| crystal | space group | functional | mean nearest-neighbour (NN) distance of niobium for a coordination number of 6 [Å] | mean nearest-neighbour (NN) distance of tungsten for a coordination number of 6 [Å] |
|---|---|---|---|---|
| Ta8NbWC10 | P2/m | r2SCAN | 2.234 | 2.214 |